First-principles data

r2SCAN+D4 predicts that Ga2Ag3Sr(110) surface (C2/m) (8.2 Å thick film) has a calculated bandgap of 0.00 eV.
DFT (PBEsol) gives BiCuCaBaO5 (P4mm) a DOS within ~0.4 eV of E_F of 0.240 states/eV per atom and a largest atomic spin magnetic moment of 0.000 μ_B.
SevenNet-l3i5 (machine-learned potential) predicts that Sr2CeAu6Ge6 (Fmmm) has a highest Γ-point phonon frequency of the simulation cell of 204.7 1/cm and a ΔH_mix relative to CeAu2Ge2 (I4/mmm) and SrAu2Ge2 (I4/mmm) of 0.779 meV/atom.
MACE-MPA-0 (machine-learned potential) gives vanadium at the Ni position in trinickel silicide (Pm-3m) (sublattice concentration 1/24) a substitution energy E_sub of 0.40 eV.
DFT (r2SCAN) gives a neutral In-site vacancy (site 2 of 3) in AlIn5P6 (C2) (simulation box of 36 atoms) a mean radial displacement of the defect's first coordination shell (positive outward) of -0.191 angstrom and a largest displacement magnitude among host-lattice atoms of 0.296 angstrom.
r2SCAN+rVV10 predicts that dizirconium silicide (I4/mmm) has a DOS within ~0.2 eV of E_F of 0.560 states/eV per atom.
PET-OMAD-S (machine-learned potential) predicts that Cu2SiSSe2 (Cmc2_1) has an atomic volume of 19.0 Å3/atom.
GAM gives P substituting for S in Na2HSI (P21/m) (1 in 8) a cell spin magnetic moment of 1.002 μ_B.
MACE-MPA-0 (machine-learned potential) predicts that In5Rh4Ir (P4/mmm) has an atomic volume of 17.0 Å3/atom.
MACE-MPA-0+D3(BJ) (machine-learned potential) gives the (11-20) surface of Mg2Cd2Se3Te (R3m) (10.8 Å film) a surface energy γ of 0.46 J/m².
hybrid DFT (HSE06) gives Cl at the As position in chalcopyrite magnesium silicon arsenide (dopant: Cl, 5%) a lattice parameter a of 5.835 angstrom, a cell parameter along the c axis of 11.01 angstrom, a mean dopant–neighbour distance over the 4 closest atoms of 2.697 angstrom and a relative change in volume per atom of -0.018 %.
DFT (PBEsol) gives Ti2TaO6(001) surface (P4_2/mnm) (17.9 Å thick film) a CBM depth below vacuum of 3.68 eV.
hybrid DFT (HSE06) gives NbZr2CN2 (P-3m1) (remark: doubtful: it includes the strain energy of another functional's geometry) a formation enthalpy of -1.32 eV per atom.
DFT (LDA) predicts that neutral Ge on the S site (site 3 of 3) in a sheet of InGeS3 (simulation box of 30 atoms) (remark: doubtful) has an ionization energy of 5.33 eV.
SOGGA gives the (11-20) surface of Zr4AlC2Sb (P-6m2) (6.7 Å film) a work function of 3.32 eV.
r2SCAN+D3(BJ) gives a 2D slab of RhBiBr6 (C2) (2-layer slab) an ionization energy of 6.56 eV.